Calculated properties

Crystal & Space group & Functional & Result \\
\hline
CaLa2GeN & P4/mmm & r2SCAN meta-GGA & real part of the dielectric function at 633 nm 8.5; Im(ε) at 633 nm 11 \\
orthorhombic As$_{2}$Hf$_{7}$Sb$_{2}$ & Imm2 & r2SCAN meta-GGA & mean imaginary dielectric constant ε₂ due to interband transitions at wavelengths of 800 to 2500 nm 30 \\
La2GeRuO8 & C2 & r2SCAN meta-GGA & bandgap pressure coefficient α$_{P}$ -2.0 meV/GPa; calculated V(dE_g/dV) 0.26 eV; calculated hydrostatic deformation potential of the lowest direct gap (dE/d ln V) 0.27 eV; logarithmic volume derivative of the magnetic moment 0.13; bulk modulus 133 GPa \\
tetragonal AuGe$_{4}$Pd$_{3}$Y$_{2}$ & P$\bar{4}$m2 & r2SCAN meta-GGA & electric field gradient V$_{zz}$ at Y 2.59 ×10²¹ V/m²; Y quadrupolar asymmetry parameter η$_{Q}$ 0.21 \\
CaZn2In & Pmma & r2SCAN meta-GGA & spectral width of the hyperbolic regime 0.00 eV; mean imaginary dielectric constant ε₂ due to interband transitions at wavelengths of 800 to 2500 nm 35 \\
stannite-type Cu$_{2}$HgSiTe$_{4}$ & - & r2SCAN+rVV10 shifted to the HSE06 gap & refractive index for 589 nm light polarised normal to the c axis 4.13; refractive index at 589 nm for light polarized along c 4.26 \\
monoclinic lanthanum fluoride molybdate (LaMoO$_{4}$F) & P2$_{1}$/c & HSE06 hybrid DFT & calculated smallest direct band-gap energy E$_{g}$,dir 5.55 eV; calculated band-gap energy (incl. SOC) 5.46 eV \\
Cu2NdPrO2S2 & P4mm, No. 99 & r2SCAN meta-GGA & electric field gradient V$_{zz}$ at Cu 0.55 ×10²¹ V/m²; Cu quadrupolar asymmetry parameter η$_{Q}$ 0.67; absolute value of the nuclear quadrupole coupling constant of copper 2.93 MHz; highest NQR transition frequency for Cu 1.57 MHz; electric field gradient V$_{zz}$ at O 1.23 ×10²¹ V/m²; O quadrupolar asymmetry parameter η$_{Q}$ 0.15 \\
W2Cr3Fe & R-3m & r2SCAN meta-GGA & electric field gradient V$_{zz}$ at Fe -2.74 ×10²¹ V/m²; Fe quadrupolar asymmetry parameter η$_{Q}$ 0.00 \\
orthorhombic PtRh$_{2}$W & Ama2 & r2SCAN meta-GGA & ε$_{2}$^inter(3 eV) 39; ε$_{2}$^inter(5 eV) 9.7 \\
orthorhombic Ga$_{3}$Hf$_{2}$Zn$_{3}$ & Pmmm & r2SCAN meta-GGA & calculated bandgap energy 0.00 eV \\
monoclinic Ga$_{2}$La$_{4}$Sn$_{5}$ & P2/m & r2SCAN meta-GGA & volume 28.6 Å3/atom \\
rhombohedral Al$_{2}$CsI$_{8}$Rb & R$\bar{3}$ & r2SCAN+rVV10 & nearest-neighbour Al–I distance 2.54 Å; nearest-neighbour Rb–I distance 3.65 Å; nearest-neighbour Cs–I distance 4.02 Å \\
orthorhombic calcium chromite (CaCr$_{2}$O$_{4}$) & Cmcm & r2SCAN+U & electron occupation of the 3d subshell per chromium atom 4.1; occupied Cr 3d band center relative to the valence band maximum -2.49 eV; electron occupation of the 2p subshell per oxygen atom 5.1; occupied O 2p band center relative to the valence band maximum -3.51 eV \\
Ir2PtGe4 & C2/m & r2SCAN meta-GGA & ΔE$_{f}$ -0.32 eV/atom \\
tetragonal IrRh$_{3}$Sb$_{4}$Sr$_{2}$ & P$\bar{4}$m2 & r2SCAN meta-GGA & electron occupation of the 4d subshell per rhodium atom 8.6; centre of gravity of the occupied Rh 4d states with respect to the Fermi energy -2.64 eV; electron occupation of the 5d subshell per iridium atom 8.3; centre of gravity of the occupied Ir 5d states with respect to the Fermi energy -2.83 eV; electron occupation of the 5s subshell per antimony atom 1.6; centre of gravity of the occupied Sb 5s states with respect to the Fermi energy -10.20 eV \\